crystal, symmetry, theory, net magnetization [Bohr magnetons per atom]
tantalum iron aluminum silicide (Ta₂Fe₄AlSi), P4/mmm, r2SCAN, 0.00
Si₃As₂S₃, P1, r2SCAN+rVV10, 0.00
bismuth titanium osmium oxide (BiTiOsO₆), Pna2₁, HSE06, 0.00
bismuth nickel oxide (Bi₂NiO₆), P4₂/mnm, HSE06, 0.00
TiPtSF₆, P1̄, r2SCAN+U+rVV10, 0.00
strontium titanium carbide (SrTiC), P6₃/mmc, r2SCAN, 0.00
barium molybdenum oxide (Ba₃Mo₂O₇), I4/mmm, r2SCAN+rVV10, 0.00
Ni2HfZrS6, P312, r2SCAN, 0.00